DFT results

Zn4SSeTe2 (I-42m, no. 121); PBEsol+D3(BJ)+U; atomic volume: 23.0 Å3/atom